LDA run on Sn₂AsSe (R-3m, no. 166) finished: volume per atom = 24.0 Å³/atom